DFT results

TiCdNa2O4 [I-4], (100)-oriented surface, 10.2 Å film by r2SCAN+D3(BJ)-ATM => surface formation energy 1.06 J/m^2
Ni2Ru5 [R-3m], (11-20)-oriented surface, 6.6 Å film by HSE03 => near-Fermi-level density of states (DOS, window half-width ≈ 0.2 eV) 0.974 states/eV per atom
PtSr2H6 [Cmce], (110)-oriented surface, 5.1 Å film by N12-SX => E_vac − E_VBM 4.85 eV
wolframite-type WZnO4, Lu_W defect, 1 in 4 by HSE06 hybrid DFT (remark: doubtful: the k-mesh, or the interpolation on it, may be too coarse) => computed energy gap between occupied and unoccupied states 0.272 eV
AlZnAuSc, film with its surfaces parallel to the (110) planes, about 9 Å thick, with Cd for the outermost Zn by HSE06 hybrid DFT => near-Fermi-level density of states (DOS, window half-width ≈ 0.2 eV) 0.294 states/eV per atom
VZrO4F [C2/m], Zr_V⁰ defect, 28-atom cell, from the pure elements by r2SCAN+rVV10 => E_form 0.98 eV
CdLiPSe4 [I-4], Zn_Li defect, 1 in 5 by r2SCAN+rVV10+SOC (remark: doubtful: it includes the strain energy of another functional's geometry) => substitutional energy 2.23 eV
IrYCa [F-43m] by r2SCAN meta-GGA => volume per atom 26.0 Å³ per atom
Zr8OsRu [P-1] by r2SCAN meta-GGA => near-Fermi-level density of states (DOS, window half-width ≈ 0.4 eV) 1.015 states/eV per atom, G_H 50.86 GPa, aggregate Young's modulus Y (VRH) 132.8 GPa, ΔH_mix relative to Zr4Ru (I4/m) and Zr4Os (I4/m) -0.923 meV per atom, VRH Poisson's ratio 0.305, speed of sound (longitudinal, polycrystalline) 4.717 km s⁻¹
HfFeGe [I4/mmm], (100) surface, 3.7 Å film by DFT (PBEsol) => WF 4.40 eV
WCaO4 [C2/c], S_O defect, 1 in 16 by mBJ => computed largest spacing between adjacent energy levels near the Fermi level 3.580 eV, computed energy gap between occupied and unoccupied states 3.580 eV
VPt4Pd2 [C2/m], neutral V-on-Pd antisite, 28-atom cell by SG4 => near-Fermi-level density of states (DOS, window half-width ≈ 0.4 eV) 1.025 states/eV per atom